rev-vdW-DF2 run on Bi2S2Se (space group R-3m) finished: minimum optical phonon frequency ω_min at the Γ point (imaginary modes negative) = 43.88 1/cm
r2SCAN meta-GGA run on Mn4Co3Pt (space group P4/mmm) finished: minimum optical phonon frequency ω_min at the Γ point (imaginary modes negative) = 89.89 1/cm
GGA-PBEsol run on Sc3SnP2 (space group P6_3/mmc, no. 194) finished: minimum optical phonon frequency ω_min at the Γ point (imaginary modes negative) = 56.53 1/cm
MACE-MPA-0 (machine-learned potential) run on LiMgNiPb (space group F-43m) finished: minimum optical phonon frequency ω_min at the Γ point (imaginary modes negative) = 119.1 1/cm
MACE-MPA-0 (machine-learned potential) run on ZrMnGaC (space group P-6m2) finished: minimum optical phonon frequency ω_min at the Γ point (imaginary modes negative) = 74.12 1/cm
PET-MAD-S 1.6 (machine-learned potential) run on In2SnS5 (space group P1, no. 1) finished: minimum optical phonon frequency ω_min at the Γ point (imaginary modes negative) = 43.22 1/cm
MACE-MPA-0 (machine-learned potential) run on NaSbTe2 (space group C2/c, no. 15) finished: minimum optical phonon frequency ω_min at the Γ point (imaginary modes negative) = 27.61 1/cm
SevenNet-0 (machine-learned potential) run on MgCrO3 (space group Cmcm, no. 63) finished: minimum optical phonon frequency ω_min at the Γ point (imaginary modes negative) = 77.85 1/cm
MACE-MPA-0 (machine-learned potential) run on MgPt8 (space group I4/mmm, no. 139) finished: minimum optical phonon frequency ω_min at the Γ point (imaginary modes negative) = 76.79 1/cm
rVV10 run on C18H10Cl2 (space group P-1, no. 2) finished: minimum optical phonon frequency ω_min at the Γ point (imaginary modes negative) = 25.92 1/cm
PET-MAD-S 1.6 (machine-learned potential) run on CaLaCuSSe2 (space group Cmcm, no. 63) finished: minimum optical phonon frequency ω_min at the Γ point (imaginary modes negative) = 60.40 1/cm
PET-OMAD-S (machine-learned potential) run on InCu2Sb (space group P4/mmm, no. 123) finished: minimum optical phonon frequency ω_min at the Γ point (imaginary modes negative) = -83.31 1/cm
MACE-MPA-0 (machine-learned potential) run on Ti2Pd4Ni2B (space group I4/mmm, no. 139) finished: minimum optical phonon frequency ω_min at the Γ point (imaginary modes negative) = 43.84 1/cm
GGA-PBEsol run on Zr2CoRuSi2 (space group C2/m, no. 12) finished: minimum optical phonon frequency ω_min at the Γ point (imaginary modes negative) = 152.4 1/cm
rigid-ion Morse (force field) run on CaZn7O8 (space group P3m1, no. 156) finished: minimum optical phonon frequency ω_min at the Γ point (imaginary modes negative) = 89.19 1/cm
GGA-PBEsol run on Ag3SeO3F3 (space group R3, no. 146) finished: minimum optical phonon frequency ω_min at the Γ point (imaginary modes negative) = -106.9 1/cm
GGA-PBEsol run on CoRu2Pd (space group P4/mmm, no. 123) finished: minimum optical phonon frequency ω_min at the Γ point (imaginary modes negative) = 131.2 1/cm
GGA-PBEsol run on PtCo3Al4 (space group Im-3m) finished: minimum optical phonon frequency ω_min at the Γ point (imaginary modes negative) = 121.8 1/cm
GGA-PBEsol run on vacancy-ordered double perovskite cesium hafnium bromide (space group Fm-3m, no. 225), lattice parameters set to Cs2PoBr6 values finished: minimum optical phonon frequency ω_min at the Γ point (imaginary modes negative) = 26.52 1/cm, ⟨ε∞⟩ = 3.343, long-wavelength index of refraction (isotropic average) = 1.828, ne − no = 0.000
rVV10 run on C10H12N2O8S2 (space group P-1, no. 2), 0.5 GPa finished: minimum optical phonon frequency ω_min at the Γ point (imaginary modes negative) = 55.69 1/cm
r2SCAN meta-GGA run on Li7Nb12S24 (space group P-1) finished: minimum optical phonon frequency ω_min at the Γ point (imaginary modes negative) = 39.63 1/cm
rev-vdW-DF2 run on RbAs4N3O6 (space group P6/mmm, no. 191) finished: minimum optical phonon frequency ω_min at the Γ point (imaginary modes negative) = 34.46 1/cm, photon energy at which the absorption coefficient reaches 10 μm⁻¹ = 3.716 eV, optical reflectance for 589 nm light = 13.14 %, real part of the complex refractive index at 589 nm = 2.137, extinction coefficient κ (λ = 589 nm) = 0.000, real part of the complex refractive index at 193 nm = 1.844
GGA-PBEsol run on Ru3Cu (space group Pmm2, no. 25) finished: minimum optical phonon frequency ω_min at the Γ point (imaginary modes negative) = 129.9 1/cm
SevenNet-l3i5 (machine-learned potential) run on Cd2AlO4 (space group I4/mmm, no. 139) finished: minimum optical phonon frequency ω_min at the Γ point (imaginary modes negative) = -83.33 1/cm
rVV10 run on W3TaS6Se2 (space group P3m1, no. 156) finished: minimum optical phonon frequency ω_min at the Γ point (imaginary modes negative) = 14.41 1/cm
r2SCAN meta-GGA run on Pt2Ni2GeSi (space group P4mm) finished: minimum optical phonon frequency ω_min at the Γ point (imaginary modes negative) = 86.00 1/cm
MACE-MPA-0 (machine-learned potential) run on FePt2Ni6 (space group C2/m) finished: minimum optical phonon frequency ω_min at the Γ point (imaginary modes negative) = 95.25 1/cm
EAM (force field) run on FePd8 (space group I4/mmm, no. 139) finished: minimum optical phonon frequency ω_min at the Γ point (imaginary modes negative) = 104.9 1/cm
GGA-PBEsol run on MgZn3Se4 (space group Cm) finished: minimum optical phonon frequency ω_min at the Γ point (imaginary modes negative) = 49.85 1/cm
AM05 run on Au5In (space group P4/mmm, no. 123) finished: minimum optical phonon frequency ω_min at the Γ point (imaginary modes negative) = 49.80 1/cm
HSE06+D3(BJ) run on C32H34N2O2S2 (space group P-1), at 1.5 GPa (remark: doubtful: the cell isn't fully relaxed) finished: minimum optical phonon frequency ω_min at the Γ point (imaginary modes negative) = 40.74 1/cm
MACE-MPA-0 (machine-learned potential) run on Li4SrCS (space group P-6m2, no. 187) finished: minimum optical phonon frequency ω_min at the Γ point (imaginary modes negative) = -64.11 1/cm